- MoS₈ in P1̄: HSE06 calculated Eg^dir 2.03 eV
- Ni8In3GaN2 in P21/m: r2SCAN modulus of rigidity (G) 55 GPa, Young's modulus 148 GPa
- Hf₃Ti₃C₂N₃ in P2₁/m: r2SCAN mean atomic volume 11.9 Å3/atom
- Ti2TaV3C4 in R-3m: r2SCAN modulus of rigidity (G) 151 GPa, Young's modulus 375 GPa
- HfV₂₆C₂₇ in Fm3̄m: PBEsol total magnetic moment per atom 0.00 Bohr magnetons per atom
- BaAg₅Al₇ in Imm2, (101) face: r2SCAN specific surface energy 0.80 J/m2
- oldhamite (calcium sulphide): r2SCAN calculated E_gap 2.81 eV [experiment: band gap 4.41 eV]
- NaBaHfSbO₆ in P4₂/mmc: HSE06 (remark: without LO-TO splitting) highest-frequency Γ mode without LO–TO splitting 850 cm⁻¹
- CaCuAl in P6̄m2, (112̄2) face: r2SCAN (remark: perhaps lowered by a distortion) specific surface energy 0.77 J/m2
- Cs₄Bi₂O₅ in P2₁/m, (201̄) face: r²SCAN+rVV10 specific surface energy 0.25 J/m2
- K2S2O7 in C2/c: r2SCAN modulus of rigidity (G) 13 GPa, Young's modulus 33 GPa
- NaLi5Ga7AlSb2Te12 in P1: r2SCAN formation energy -0.66 eV atom⁻¹